harmonic transition-state theory on RPBE//rev-vdW-DF2 gives the reaction Al(CH3CH(CH2)CH3)2* + Ti(N(CH3)2)2Cl2* → Al(CH3CH(CH2)CH3)2Cl* + Ti(N(CH3)2)2Cl* on Al-terminated Al3Ti(110) (remark: close to its periodic image, so may depend on the cell's size; only an estimate, as no saddle converged) a log10 of the forward rate constant in s⁻¹ (200 °C, per site at unit coverages) of 3.3, a log10 of the forward rate constant in s⁻¹ (300 °C, per site at unit coverages) of 5.0, a log10 of the forward rate constant in s⁻¹ (400 °C, per site at unit coverages) of 6.1 and a log10 of the backward rate constant in s⁻¹ (300 °C, per site at unit coverages) of 4.1.

DD-r2SCAN predicts that S on As's site next to a vacancy of Ga in zinc-blende GaAs (space group F-43m) (in its lowest form at each charge) has a lowest principal value of the elastic dipole (positive if it expands the crystal) (charge -1, Fermi level at the valence band top) of -11.8 eV, a middle principal value of the elastic dipole (positive if it expands the crystal) (charge -1, Fermi level at the valence band top) of -6.2 eV and a highest principal value of the elastic dipole (positive if it expands the crystal) (charge -1, Fermi level at the valence band top) of -3.4 eV.